Simulation summary

[HSE] TiRh4Al5 [P4/mmm], (110) surface, 6.3 Å film: calculated energy band gap = 0.00 eV
[r²SCAN] Ti₃Mo₂Pt [P4/mmm]: calculated energy band gap = 0.00 eV